crystal; symmetry; case; experiment; functional; remark; computed band gap [eV]
La4PtO8; No. 65; -; -; evGW0@r2SCAN; -; 3.41
Pt4MgGa5; No. 8; under uniaxial strain of +2% in the [001] direction; -; MS-B86bl; -; 0.00
FeRhPdMn; I-4m2; -; -; PBEsol; -; 0.00
Cr5Co3; No. 65; -; -; PBEsol+DMFT; -; 0.00
C54 titanium disilicide; -; sheared by +0.75% between the [100] and [001] axes; unstrained TiSi2 (face-centred orthorhombic, Fddd): band gap 0 eV (a metal, no gap); PBEsol; -; 0.00
Ni3Ag6Sn2Bi; No. 156; in the Ni3Cu6Sn2Bi lattice; -; HSE06; -; 0.00
K2PdH3Cl; Amm2; -; -; WC; -; 2.29
HfTiAsSb; No. 186; -; -; HSE12; -; 0.00
GdPdAl; No. 62; -; -; HSE06; -; 0.00
MnFe3Co3; Fmm2; -1.2% uniaxial strain along [010]; -; HSE06; -; 0.00
Ba3AsClBr2; No. 123; in the Sr3AsClBr2 lattice; -; revPBE0; -; 1.82
Co2Pt4AuPd; No. 99; -; -; MS1; -; 0.00
V2WO8; No. 1; -; -; rMGGAC; -; 0.55
Fe2Ir3; No. 12; ↑↑ spin arrangement; -; TM; -; 0.00
PuIr3B2; No. 191; -; -; MGGAC; -; 0.00
MoW5Ir4Ni2; No. 8; (001) biaxial strain, ε∥ = +2.4%, ε⊥ = 0; -; HSE06; -; 0.00
Ta5WMn4; No. 123; 6 GPa; -; HISS; -; 0.00
Na2FeSnS4; No. 42; -; NaSn0.5Fe0.5S2 (alloy, trigonal, R-3m): band gap 1.5 eV (powder); HSE06; -; 2.08
InGaAl2N4; No. 156; -; -; HSE06; -; 2.35
Ba2Cd4InSi3; P-4m2; on the lattice of Ba2Ag4InSi3; -; HSE06; -; 0.00
ferrous pyrophosphate; No. 12; under uniaxial strain of -0.5% in the [010] direction; -; HSE06; doubtful: this method may have relaxed the cell to another structure than the given one; 1.35
PbHg2ZnTe4; R3m; -; -; PBEsol; -; 0.25
Au2NiSn; No. 160; sheared by +3.6% between the [1-100] and [0001] axes; -; HSE06; -; 0.00
MoCoPt2; No. 25; AFM ↑↓↑↓; -; HSE06; -; 0.00